{"formula": "TiN(100) (clean surface)", "case": "reaction RuO4 → RuO3* + O* at a full inhibitor layer of 1,2,4-triazole (bound by triazole → C2H2N3* + ½ H2; 5.6 per nm²), less one molecule per cell,, at a gas pressure of 10 Pa, in a 1.78 nm² simulation cell", "xc": "transition-state theory on optB88-vdW//r2SCAN+rVV10", "remark": "not checked against measurements; from a constrained structure, not a true saddle; the product can fall back, so it assumes a further step that takes 1 s; with estimated vibrations", "log10 of the net rate per site in s⁻¹ at 150 °C, ignoring competing reactions": -5.5, "log10 of the net rate per site in s⁻¹ at 250 °C, ignoring competing reactions": -4.2, "log10 of the net rate per site in s⁻¹ at 350 °C, ignoring competing reactions": -3.4}
{"formula": "bare Cu(111) surface", "case": "reaction [C5H7O2]* + HfCpCl3 → Cl* + [C5H7O2]Hf(C5H5)Cl2* (HfCpCl3 = trichloro(cyclopentadienyl)hafnium) at a full inhibitor layer of acetylacetone (enol) (bound by Hacac → C5H7O2* + ½ H2; 2.7 per nm²), at a gas pressure of 10 Pa, in a 1.48 nm² simulation cell", "xc": "transition-state theory on r2SCAN+rVV10", "remark": "not checked against measurements; a product has no bond to the surface, and might desorb; from a constrained structure, not a true saddle; the top may be a constrained point on the way into the layer; with estimated vibrations", "log10 of the net rate per site in s⁻¹ at 150 °C, ignoring competing reactions": -2.2, "log10 of the net rate per site in s⁻¹ at 250 °C, ignoring competing reactions": -2.1, "log10 of the net rate per site in s⁻¹ at 350 °C, ignoring competing reactions": -2.1}
{"formula": "bare W(110) surface", "case": "reaction imidazole → N2C3H3* + H* (by N-H scission), at a gas pressure of 10 Pa, in a 1.13 nm² simulation cell", "xc": "transition-state theory on r2SCAN+rVV10", "remark": "this method missed its lab check on sticking probabilities; assumes that the H is carried off; with estimated vibrations", "log10 of the net rate per site in s⁻¹ at 150 °C, ignoring competing reactions": 3.0, "log10 of the net rate per site in s⁻¹ at 250 °C, ignoring competing reactions": 4.3, "log10 of the net rate per site in s⁻¹ at 350 °C, ignoring competing reactions": 4.4, "log10 of the net rate per site in s⁻¹ at 450 °C, ignoring competing reactions": 4.4}
{"formula": "native oxide of molybdenum, modeled as amorphous MoO3 with 4.1 OH per nm²", "case": "reaction C3H9Si* + H2 → C3H10Si + H* at a full inhibitor layer of (dimethylamino)trimethylsilane (bound by SiMe3(NMe2) + H* → SiC3H9* + C2H7N; 2.7 per nm²), at a gas pressure of 10 Pa, in a 1.46 nm² simulation cell", "xc": "transition-state theory on rev-vdW-DF2//r2SCAN+rVV10", "remark": "r2SCAN+rVV10 missed its lab check on layers' densities and losses; one patch of a glass that a learned potential made; the loss may only thin the layer; with estimated vibrations", "log10 of the net rate per site in s⁻¹ at 150 °C, ignoring competing reactions": -25.4, "log10 of the net rate per site in s⁻¹ at 250 °C, ignoring competing reactions": -20.0, "log10 of the net rate per site in s⁻¹ at 350 °C, ignoring competing reactions": -16.4, "log10 of the net rate per site in s⁻¹ at 450 °C, ignoring competing reactions": -13.8}
{"formula": "H-passivated Si(100)-2×1 with each dimer atom bonded to one H", "case": "reaction PH2(tBu) → PH2* + tBu* (opening one of the surface's Si-Si bonds; PH2(tBu) = (tert-butyl)phosphine), at a gas pressure of 10 Pa, in a 1.18 nm² simulation cell", "xc": "transition-state theory on HSE06-D3(BJ)//r2SCAN+rVV10", "remark": "r2SCAN+rVV10 missed its lab check on sticking probabilities; with estimated vibrations", "log10 of the net rate per site in s⁻¹ at 150 °C, ignoring competing reactions": -20.7, "log10 of the net rate per site in s⁻¹ at 250 °C, ignoring competing reactions": -16.7, "log10 of the net rate per site in s⁻¹ at 350 °C, ignoring competing reactions": -14.0, "log10 of the net rate per site in s⁻¹ at 450 °C, ignoring competing reactions": -12.1}
{"formula": "bare Mo(110) surface", "case": "reaction MoOCl4 → MoOCl3* + Cl* at a full inhibitor layer of (dimethylamino)trimethylsilane (bound by SiMe3(NMe2) → SiC5H14N* + ½ H2; 2.0 per nm²), at a gas pressure of 10 Pa, in a 1.54 nm² simulation cell", "xc": "transition-state theory on optB88-vdW//r2SCAN+rVV10", "remark": "not checked against measurements; an upper limit; the inhibitors move aside, over an unknown barrier; with estimated vibrations", "log10 of the net rate per site in s⁻¹ at 250 °C, ignoring competing reactions": 4.2, "log10 of the net rate per site in s⁻¹ at 400 °C, ignoring competing reactions": 4.1, "log10 of the net rate per site in s⁻¹ at 550 °C, ignoring competing reactions": 4.1}
{"formula": "amorphous Si3N4 with 4.3 NH2 and 4.3 NH per 100 Å² of surface", "case": "reaction [C5HF6O2]* + HfCl4 → Cl* + [C5HF6O2]HfCl3 at a full inhibitor layer of hexafluoroacetylacetone (enol) (bound by Hhfac + NH2* → C5HO2F6* + NH3; 1.7 per nm²), at a gas pressure of 10 Pa, in a 1.16 nm² simulation cell", "xc": "transition-state theory on HSE06-D3(BJ)//r2SCAN+rVV10", "remark": "not checked against measurements; its edge-sharing tetrahedra may be unusually reactive; one patch of a glass that a learned potential made; the slab has a lower form; with estimated vibrations", "log10 of the net rate per site in s⁻¹ at 150 °C, ignoring competing reactions": -14.2, "log10 of the net rate per site in s⁻¹ at 250 °C, ignoring competing reactions": -11.7, "log10 of the net rate per site in s⁻¹ at 350 °C, ignoring competing reactions": -9.9}
{"formula": "amorphous SiO2 with 4.1 OH per nm²", "case": "reaction C5H15N2OSi* + H* → C5H16N2OSi at a full inhibitor layer of tris(dimethylamino)(methyl)silane (bound by SiMe(NMe2)3 + H* → SiC5H15N2* + C2H7N; 1.4 per nm²), 1.45 nm² cell", "xc": "transition-state theory on HSE06-D3(BJ)//r2SCAN+rVV10", "remark": "r2SCAN+rVV10 missed its lab check on layers' densities and losses; no saddle was found; one patch of a glass that a learned potential made; the slab has a lower form; with estimated vibrations", "log10 of the net rate per site in s⁻¹ at 150 °C, ignoring competing reactions": -39.6, "log10 of the net rate per site in s⁻¹ at 250 °C, ignoring competing reactions": -28.2, "log10 of the net rate per site in s⁻¹ at 350 °C, ignoring competing reactions": -20.5, "log10 of the net rate per site in s⁻¹ at 450 °C, ignoring competing reactions": -15.0}
{"formula": "bare Ru(0001) surface", "case": "reaction Hf(NMe2)4 → C8H23HfN4* + H* (by C-H scission; Hf(NMe2)4 = tetrakis(dimethylamido)hafnium) at a full inhibitor layer of methanesulfonic acid (bound by MeSO3H → CH3SO3* + ½ H2; 5.7 per nm²), less one molecule per cell,, at a gas pressure of 10 Pa, in a 1.57 nm² simulation cell", "xc": "transition-state theory on rev-vdW-DF2//r2SCAN+rVV10", "remark": "not checked against measurements; a product has no bond to the surface, and might desorb; assumes that the H is carried off; the inhibitors move aside, over an unknown barrier; with estimated vibrations", "log10 of the net rate per site in s⁻¹ at 150 °C, ignoring competing reactions": -1.3, "log10 of the net rate per site in s⁻¹ at 250 °C, ignoring competing reactions": -2.4, "log10 of the net rate per site in s⁻¹ at 350 °C, ignoring competing reactions": -3.0}
{"formula": "amorphous Al2O3 with 7.2 OH/nm²", "case": "reaction CHO2* + H* → H2 + CO2* at a full inhibitor layer of HCOOH (bound by HCOOH + OH* → CHO2* + H2O; 4.5 per nm²), 1.11 nm² supercell", "xc": "transition-state theory on rev-vdW-DF2//r2SCAN+rVV10", "remark": "r2SCAN+rVV10 missed its lab check on layers' densities and losses; a product that is written as adsorbed lies loose; one patch of a glass that a learned potential made; other bonds change too; the initial surface has a lower form; the loss may only thin the layer; the slab has a lower form; with estimated vibrations", "log10 of the net rate per site in s⁻¹ at 150 °C, ignoring competing reactions": -8.9, "log10 of the net rate per site in s⁻¹ at 250 °C, ignoring competing reactions": -4.6, "log10 of the net rate per site in s⁻¹ at 350 °C, ignoring competing reactions": -1.7, "log10 of the net rate per site in s⁻¹ at 450 °C, ignoring competing reactions": 0.4}
{"formula": "amorphous HfO2 with 6.7 OH/nm²", "case": "reaction HfCl4 → HfCl3* + Cl* at a full inhibitor layer of trimethoxy(propyl)silane (bound by Si(nPr)(OMe)3 + H* → SiC5H13O2* + CH4O; 2.5 per nm²), at a gas pressure of 10 Pa, in a 1.19 nm² simulation cell", "xc": "transition-state theory on rev-vdW-DF2//r2SCAN+rVV10", "remark": "not checked against measurements; from a constrained structure, not a true saddle; in the adsorbed product the ligand only bridges to the surface; one patch of a glass that a learned potential made; the product can fall back, so it assumes a further step that takes 1 s; the top may be a constrained point on the way into the layer; with estimated vibrations", "log10 of the net rate per site in s⁻¹ at 150 °C, ignoring competing reactions": -2.8, "log10 of the net rate per site in s⁻¹ at 250 °C, ignoring competing reactions": -4.8, "log10 of the net rate per site in s⁻¹ at 350 °C, ignoring competing reactions": -6.2}
{"formula": "H-passivated Ge(100)-2×1 with each dimer atom bonded to one H", "case": "reaction Ge2H6 → GeH2(GeH3)* + H*, at a gas pressure of 10 Pa, in a 1.28 nm² simulation cell", "xc": "transition-state theory on optB88-vdW//r2SCAN+rVV10", "remark": "r2SCAN+rVV10 missed its lab check on sticking probabilities; with estimated vibrations", "log10 of the net rate per site in s⁻¹ at 150 °C, ignoring competing reactions": -13.2, "log10 of the net rate per site in s⁻¹ at 250 °C, ignoring competing reactions": -10.4, "log10 of the net rate per site in s⁻¹ at 350 °C, ignoring competing reactions": -8.6, "log10 of the net rate per site in s⁻¹ at 450 °C, ignoring competing reactions": -8.3}
{"formula": "Co native oxide surface model: wurtzite CoO(0001), 5.7 OH/nm², all bridging", "case": "reaction O-H* + Ru(EtCp)2 → O-Ru(EtCp)* + EtCpH (Ru(EtCp)2 = bis(ethylcyclopentadienyl)ruthenium) at a full inhibitor layer of acetic acid (bound by AcOH + OH* → C2H3O2* + H2O; 5.7 per nm²), less one molecule per cell,, at a gas pressure of 10 Pa, in a 1.40 nm² simulation cell", "xc": "transition-state theory on optB88-vdW//r2SCAN+rVV10", "remark": "not checked against measurements; from a constrained structure, not a true saddle; this method nearly closes the oxide's gap; with estimated vibrations", "log10 of the net rate per site in s⁻¹ at 150 °C, ignoring competing reactions": -28.6, "log10 of the net rate per site in s⁻¹ at 250 °C, ignoring competing reactions": -23.3, "log10 of the net rate per site in s⁻¹ at 350 °C, ignoring competing reactions": -19.7}
{"formula": "bare NiSi(010), in the setting Pnma, whose b is the shortest axis", "case": "reaction H2 → H* + H*, 1.13 nm² cell, gas at 10 Pa", "xc": "transition-state theory on rev-vdW-DF2//r2SCAN+rVV10", "remark": "r2SCAN+rVV10 missed its lab check on barriers; assumes that the H is carried off; the slab has a lower form", "log10 of the net rate per site in s⁻¹ at 150 °C, ignoring competing reactions": 0.2, "log10 of the net rate per site in s⁻¹ at 250 °C, ignoring competing reactions": 0.7, "log10 of the net rate per site in s⁻¹ at 350 °C, ignoring competing reactions": 1.1, "log10 of the net rate per site in s⁻¹ at 450 °C, ignoring competing reactions": 1.3}
{"formula": "amorphous InGaZnO4 with 6.9 OH/nm²", "case": "reaction O-H* + HfCl4 → O-HfCl3* + HCl at a full inhibitor layer of (dimethylamino)trimethylsilane (bound by SiMe3(NMe2) + H* → SiC3H9* + C2H7N; 3.4 per nm²), less one molecule per cell,, at a gas pressure of 10 Pa, in a 1.16 nm² simulation cell", "xc": "transition-state theory on ωB97M-V//r2SCAN+rVV10", "remark": "not checked against measurements; from a constrained structure, not a true saddle; one patch of a glass that a learned potential made; the rate leaves out the wait in a deeper state, so may be far too fast; the slab has a lower form; the top may be a constrained point on the way into the layer; with estimated vibrations", "log10 of the net rate per site in s⁻¹ at 150 °C, ignoring competing reactions": 2.1, "log10 of the net rate per site in s⁻¹ at 250 °C, ignoring competing reactions": 1.6, "log10 of the net rate per site in s⁻¹ at 350 °C, ignoring competing reactions": 1.3}
{"formula": "amorphous WO3 with 4.1 × 10¹⁴ OH/cm² (model of W native oxide)", "case": "reaction O-[C3H9Si]* + Ru(EtCp)2 → O-Ru(EtCp)* + [C3H9Si]EtCp (Ru(EtCp)2 = bis(ethylcyclopentadienyl)ruthenium) at a full inhibitor layer of (dimethylamino)trimethylsilane (bound by SiMe3(NMe2) + H* → SiC3H9* + C2H7N; 2.7 per nm²), less one molecule per cell,, at a gas pressure of 10 Pa, in a 1.46 nm² simulation cell", "xc": "transition-state theory on rev-vdW-DF2//r2SCAN+rVV10", "remark": "not checked against measurements; from a constrained structure, not a true saddle; one patch of a glass that a learned potential made; the final products' energy is unknown; with estimated vibrations", "log10 of the net rate per site in s⁻¹ at 150 °C, ignoring competing reactions": -59.9, "log10 of the net rate per site in s⁻¹ at 250 °C, ignoring competing reactions": -48.7, "log10 of the net rate per site in s⁻¹ at 350 °C, ignoring competing reactions": -41.1}